compound	space group	system	theory	remark	result
O⁻ production by DEA to gas-phase CoO2 with CoO as the neutral fragment	-	-	PBE0-D3(BJ)//ωB97X-D3(BJ)	not checked against measurements; a ground state's spin is unsure	thermochemical threshold at 0 K 2.13 eV
InGaZnO4 in a low-density amorphous state at 4.75 g/cm³	-	O atom (bonded to 2 In, 1 Ga and 1 Zn; 2.83 Å from the defect) at interstitial H (charge +1; as a hydroxyl; nearest metals Zn at 2.5 Å, In at 2.6 Å, Ga at 2.6 Å, Zn at 2.6 Å and Zn at 2.8 Å)	DFT (r2SCAN)	such values missed their lab check; a learned potential made the glass; includes a lasting rearrangement of the glass	electric quadrupole coupling constant C_Q of the O-17 nucleus 3.20 MHz; asymmetry parameter of the nuclear quadrupole interaction 0.43
CH2/α-Al2O3(0001) adsorption system, bare surface	-	undissociated, 0.73 molecules/nm²	r²SCAN+rVV10	-	minimum C-Al distance between adsorbate C and surface Al 1.92 angstrom; minimum C-O distance between adsorbate C and surface O 1.55 angstrom; largest C-H bond length change upon adsorption 0.010 angstrom
N_O defect in amorphous Ga2O3	-	at an O site with original Ga–O bond lengths of 1.86, 1.86 and 1.91 Å, EF at the CBM, referenced to ½N2 and ½O2	HISS	a learned potential made the glass; not checked against measurements, and a related check on crystals missed; one site in one model; includes a lasting rearrangement of the glass	charged-state formation energy (q = +1) 6.24 eV
the aqueous conversion of [TiCl(H2O)5]³⁺ (octahedral, singlet) to [TiCl(H2O)6]³⁺ (pentagonal bipyramidal, singlet)	-	balanced by liquid water	LC-ωPBE-D3(BJ)/SMD//B3LYP-D4 with no outer waters	not checked against measurements	standard Gibbs free energy change at 25 °C 7.9 kJ mol⁻¹
hydrolytic Si–N scission by the acid H3O⁺(aq) in a Si(NHSiH3)F2-NHSiH3 cluster representing silicon nitride	-	explicit solvation by 3 further H2O, 1 mol dm⁻³ etchant, by an associative mechanism	ωB97M-V/SMD//B3LYP-D4	this method missed its lab check; ωB97M-V's Si-N barriers are far below those from measured etch rates	gas-phase electronic energy term in the Gibbs free energy barrier ΔG‡ at 25 °C -49.6 kJ mol⁻¹; implicit-solvent correction to the activation free energy at 25 °C 47.3 kJ mol⁻¹; ZPE part of the Gibbs barrier (25 °C) 8.3 kJ mol⁻¹; thermal enthalpy component of the free energy barrier at 25 °C 0.3 kJ mol⁻¹; -TΔS term in the Gibbs free energy barrier at 25 °C 52.8 kJ mol⁻¹
breakdown of Co(C2H5)Cl already adsorbed on Al/Co-terminated CoAl(110) into CoCl* and C2H5*	-	-	RPBE//rev-vdW-DF2	this method puts whole depositions too far uphill; the program warned about an electronic state	energy change of the surface reaction, each species adsorbed on its own -0.31 eV
OH-terminated amorphous SiO2 (4.1 OH nm⁻²)	-	gain peak (mostly the O-H stretch of hydrogen-bonded OH bonded to Si) in the infrared difference spectrum (after less before, reacting groups only, field normal to the surface, 20 cm-1 line width) of the step O-H* + SiH3(NiPr2) → O-SiH3* + HNiPr2, 1.5 nm² supercell	r²SCAN+rVV10	not checked against measurements; one small patch, and a learned potential made the glass; the product may have lower forms	IR intensity gain per cell, expressed as a single line of equal peak height 13 km/mol
an isolated pair of neutral Fe and Te atoms	-	lowest electronic state found, head-on collision, by centre-of-mass energy	scalar-relativistic r²SCAN	not checked against measurements	turning-point distance for a collision energy of 1 eV 1.826 angstrom; turning-point distance for a collision energy of 3 eV 1.748 angstrom; turning-point distance for a collision energy of 10 eV 1.590 angstrom; turning-point distance for a collision energy of 30 eV 1.376 angstrom; turning-point distance for a collision energy of 100 eV 1.105 angstrom; turning-point distance for a collision energy of 300 eV 0.862 angstrom
a-HfO2 with a surface OH coverage of 6.7 per nm²	-	reaction [C6H5S]* + HfCl4 → Cl* + [C6H5S]HfCl3 at a full inhibitor layer of benzenethiol (bound by PhSH + OH* → C6H5S* + H2O; 4.2 per nm²), less one molecule per cell,, 1.19 nm² periodic slab, gas held at 10 Pa	transition-state theory on optB88-vdW//r²SCAN+rVV10	not checked against measurements; from a constrained structure, not a true saddle; in the adsorbed product the ligand only bridges to the surface; one patch of a glass that a learned potential made; the products lie above the transition state; with estimated vibrations	log10 of the site-normalized net reaction rate in s⁻¹ at 150 °C, with competing channels neglected 2.7; log10 of the site-normalized net reaction rate in s⁻¹ at 250 °C, with competing channels neglected 3.3; log10 of the site-normalized net reaction rate in s⁻¹ at 350 °C, with competing channels neglected 3.3
bare Rh(111) surface	-	N atom (in C8H24N4Ta; bonded to 2 C and Ta, and to Rh of the surface; one of 2 alike) of reacted Ta(NMe2)5 (split into C8H24N4Ta (on Rh) and C2H6N (on Rh)), coverage = 1.01/nm2	RPBE ΔSCF on r²SCAN+rVV10 geometries	not checked against measurements; other products may be lower	N 1s binding energy shift relative to the average over inequivalent N atoms bonded to 2 C and Ta in gas-phase Ta(NMe2)5, with the work function of the adsorbate-free surface added 0.57 eV
gaseous Hf(OiPr)4	-	name: tetraisopropoxohafnium	ωB97X-D3(BJ)	-	zero-point energy correction 10.715 eV
amorphous mixed oxide of indium, gallium and zinc in the atomic proportions 1:3:6	-	Ga atom (bonded to 4 O at 1.81 to 1.86 Å), pristine, quenched model 1	r²SCAN with semicore states	such values missed their lab check; a learned potential made the glass	C_Q(⁷¹Ga) 16.4 MHz
the gas-phase dissociative ionization e⁻ + ZnEt(NMe2) → Zn(NMe2) + C2H5⁺ + 2 e⁻	-	-	ωB97M-V//ωB97X-D3(BJ)	not checked against measurements	thermochemical threshold at 0 K 10.98 eV
bare Ru(0001) surface	-	C atom (bonded to 3 H and Si; one of 3 alike) of intact adsorbed SiMe3Cl, coverage = 0.99/nm2	r²SCAN ΔSCF on r²SCAN+rVV10 geometries	not checked against measurements; at best metastable, as a reacted form is lower	C 1s core-level shift relative to C bonded to 3 H and Si in gas-phase SiMe3Cl (adsorbate-free surface's work function added) -0.86 eV; initial-state part of the C 1s shift (relative to C bonded to 3 H and Si in gaseous SiMe3Cl, after adding the adsorbate-free surface's work function) 1.17 eV; final-state (screening) part of the C 1s shift (relative to C bonded to 3 H and Si in gaseous SiMe3Cl, after adding the adsorbate-free surface's work function) -2.03 eV
isolated C adatom on the bare TaC(100) surface	-	-	transition-state theory on rev-vdW-DF2 with r²SCAN+rVV10's prefactor	the same calculation in r2SCAN+rVV10 missed its lab check on barriers	per-path rate constant for hopping in the lowest-barrier direction at 25 °C 0.24 s⁻¹; per-path rate constant for hopping in the lowest-barrier direction at 100 °C 120 s⁻¹; per-path rate constant for hopping in the lowest-barrier direction at 250 °C 150000 s⁻¹; per-path rate constant for hopping in the lowest-barrier direction at 400 °C 8e+06 s⁻¹
hafnon (hafnium orthosilicate)	-	boron dopant on a silicon site (B_Si), charge +1, spin 1, about C2v symmetry, nucleus: Hf with 8 O at 2.05 to 2.32 Å, 2.32 Å from the atom with the most spin, mean of 2 alike	PBEsol on HSE06 geometries	a lower, rearranged state exists; another electronic state than HSE06's; the isotropic part lacks core polarization	A_iso(¹⁷⁷Hf) -3.83 MHz; ¹⁷⁷Hf dipolar HFC A_dip (A∥ = A_iso + 2A_dip) 0.84 MHz
β-ZrF4(100) with one ZrF4 adunit	-	reaction Zr* + 4 F* + TMEDA(g) → ZrF4(TMEDA)(g) (TMEDA = tetramethylethylenediamine) at the added Zr atom (originally bonded to 6 F), surface unit cell of 1.54 nm²	rev-vdW-DF2//r²SCAN+rVV10	not checked against measurements	energy of the overall reaction per atom removed -0.42 eV
gas-phase electron-impact ion-pair formation As2H4 + e⁻ → AsH2⁺ + AsH2⁻ + e⁻	-	parent molecule: diarsane	CCSD(T)//ωB97X-D3(BJ)	not checked against measurements	thermochemical threshold at 0 K 10.10 eV
gas-phase dissociative electron attachment e⁻ + GeMe2Br → GeMeBr⁻ + CH3	-	-	PBE0-D3(BJ)//ωB97X-D3(BJ)	not checked against measurements	thermochemical threshold at 0 K 0.62 eV
second transition state in the aqueous cleavage of the Ga-N bond of [Ga(OH)3-NH2]⁻ (a cluster model of GaN in an alkali) by HF2⁻	-	3 further explicit waters, etchant at 1 mol/L, a path on which the metal first binds the new group; at this point: Ga-N breaks	B3LYP-D4/C-PCM	continuum solvation is poor at so high a charge	Ga(central)–N(leaving) bond length 2.929 angstrom; absolute value of the imaginary frequency 130 cm-1
gaseous RuF(CO)4⁺	-	singlet, cation of: tetracarbonylfluororuthenium	ωB97X-D3(BJ)	-	ruthenium–fluorine distance 1.903 angstrom; shortest centre–ligand Ru–C bond distance 1.863 angstrom; center-to-ligand d_max(Ru–C) 2.026 angstrom; smallest ∠(C–Ru–C) 87 deg; maximum bond angle θ(C-Ru-C) 173 deg; minimum bond angle θ(C–Ru–F) 86 deg
bare Cu(111)	-	Cl atom (bonded to 3 Cu of the surface) of reacted MoOCl4 (split into Cl3MoO (on Cu) and Cl (on Cu)), coverage 1.14 per nm²	r²SCAN ΔSCF on r²SCAN+rVV10 geometries	its lab check passed, but had no case like this; other products may be lower	binding energy Eb of the chlorine 2p3/2 level with respect to the Fermi energy after calibration to one experimental line 198.20 eV
indium(III) arsenide (InAs)	-	antimony dopant on an arsenic site (Sb_As), uncharged	r²SCAN + T-matrix and Boltzmann transport	this method missed its lab check; the host's gap nearly or wholly closes in this functional	defect concentration at which κ_latt(300 K) is 10% below its defect-free value 3.9e+19 cm⁻³; defect concentration at which κ_latt(300 K) is 50% below its defect-free value 9.5e+20 cm⁻³
H-terminated Si(100)-(2×1) (one H per dimer atom) vs. a-SiO2 (4.1 OH/nm²)	-	initial uptake of SiH3(NSi2H6) with no inhibitor, precursor pressure at the surface 10 Pa	transition-state theory on optB88-vdW//r²SCAN+rVV10 (no better than guessing on published processes)	r2SCAN+rVV10 missed its lab check on sticking probabilities; first steps on ideal surfaces, not a film's selectivity; one patch of a glass that a learned potential made; the slab has a lower form; this approach missed its lab check on selectivity	base-10 logarithm of the ratio of uptake rates on H-passivated Si versus SiO2 at 150 °C -17.0; base-10 logarithm of the ratio of uptake rates on H-passivated Si versus SiO2 at 250 °C -13.5; base-10 logarithm of the ratio of uptake rates on H-passivated Si versus SiO2 at 350 °C -11.1
WC	P-6m2	-	DFT (r2SCAN)	-	mean Bader charge on tungsten 1.49 e; mean Bader charge on carbon -1.49 e
O(2×1)/Mo(110) with threefold-hollow adsorption at θ_O = 0.5	-	Sn atom (bonded to 4 N, and to 2 O of the surface) of intact adsorbed Sn(NMe2)4, coverage = 0.89/nm2	RPBE ΔSCF on r²SCAN+rVV10 geometries	its lab check passed, but had no case like this; its calibration, in a metal, may not carry over	binding energy Eb of the tin 3d5/2 level with respect to the Fermi energy after calibration to one experimental line 486.05 eV
CaF2-type nickel disilicide	-	-	rev-vdW-DF2	-	d_min(Ni-Si) 2.354 angstrom; nearest-neighbor Si-Si distance 2.719 angstrom
Ge dangling bond back-bonded to three Ge atoms near the GeO2/Ge(001) interface	-	1.5 Å into the Ge from interface 2, total charge 0, reaction: Ge-H → bare Ge + H in a nearby bond	RPBE + transition-state theory with a kT/h prefactor	one path at one site in one model; may include a change elsewhere in the stack; more than one step, with one saddle converged; the products have a lower arrangement; not checked against measurements	log10 kr (s⁻¹, ZPE-corrected, T = 125 °C) 7.3; log10 kr (s⁻¹, ZPE-corrected, T = 400 °C) 9.9
gas-phase dissociative electron attachment e⁻ + Ru(EtCp)Et(CO) → Ru(EtCp)Et⁻ + CO	-	-	B2GP-PLYP-D3(BJ)//ωB97X-D3(BJ)	not checked against measurements	thermochemical threshold at 0 K 2.02 eV
gaseous Zn(OSiMe3)2	-	name: bis(trimethylsiloxo)zinc	ωB97M-V//ωB97X-D3(BJ)	-	Zn-centred 4s character of the orbital holding the additional electron in the structurally relaxed anion 59 %; O-centred 2p character of the orbital holding the additional electron in the structurally relaxed anion 14 %; O-centred 2s character of the orbital holding the additional electron in the structurally relaxed anion 4 %; fraction of the excess-electron orbital not spanned by the occupied free-atom shells at the anion equilibrium geometry 20 %; root-mean-square (RMS) radius of the orbital occupied by the extra electron in the geometry-optimized anion 2.0 angstrom
the reaction Rh(Me-amd)(CO)2* → Rh(CO)2* + Me-amd* on Si-terminated MnP-type RhSi(011) (axes b < a < c)	-	Me-amd: N,N'-dimethylacetamidinate	harmonic transition-state theory on r²SCAN+rVV10//rev-vdW-DF2	the same calculation in rev-vdW-DF2 missed its lab check on barriers; no saddle, as the path falls straight to the products	log10 of the forward rate constant in s⁻¹ at 200 °C 12.7; log10 of the forward rate constant in s⁻¹ at 300 °C 12.7; log10 of the forward rate constant in s⁻¹ at 400 °C 12.6; common logarithm of the reaction probability per molecule striking the surface from the gas at 300 °C 0.0